DFT results

Crystal, Symmetry, Case, Theory, Remark, Result
Sr₃SSe₂, P3̄m1, "neutral V_S, vs. pure elements, 24 atoms/cell", hybrid DFT (HSE06), -, formation energy 5.04 eV
Sc₂La₂Ge₂N, I4/mmm, "neutral V_Sc, vs. pure elements, 35 atoms/cell", DFT (r2SCAN), -, formation energy 2.55 eV
niobium diboride (NbB₂), P3̄m1, -, HISS, -, N(E) within ~0.4 eV of E_F 0.277 states/eV per atom
(110) In₂Ca₂Sr₂N surface, I4₁/amd, slab thickness = 5.5 Å, hybrid DFT (HSE06), -, theoretical band gap 0.00 eV
ZnBeGe₂As₄, I4̄, -, DFT (r2SCAN), -, volume per atom 21.1 Å3/atom
Hg5ZnTe6, P3m1, "Cd substituting for Hg (site 3 of 5), 1 in 15", DFT (PBEsol), -, theoretical HOMO-LUMO gap 0.000 eV
AgAuMgSr, R3m, "Hf_Sr, 1/13 substitution", r2SCAN+SOC, doubtful: it includes the strain energy of another functional's geometry, substitution energy 2.03 eV
MnRu2Sn, Fm-3m, -, DFT (PBEsol), not the ground state, magnetic moment 0.77 μB per atom
barium cobaltite (BaCoO₃), Cmcm, "(100)-oriented surface, slab thickness = 11.4 Å", r2SCAN+rVV10, -, ionisation energy 4.48 eV
ZnCdHg3S2Te3, Pm, -, SG4, -, enthalpy of mixing ΔH_mix from the R3m end members Cd₂Hg₃S₂Te₃ and Zn₂Hg₃S₂Te₃ -1.631 meV atom⁻¹
(010) Pb₃S₂Se surface, P2₁/m, slab thickness = 4.2 Å, DFT (r2SCAN), -, mean NN distance 2.730 angstrom; geometric slab thickness excluding atomic radii 2.189 angstrom; smallest interatomic separation 2.707 angstrom
Mn2ZnC, P63/mmc, "neutral Zn vacancy, 32-atom cell", PBEsol+DMFT, -, max. long-lived d moment (PM state) 2.150 μ_B; largest instantaneous d-shell magnetic moment 2.739 μ_B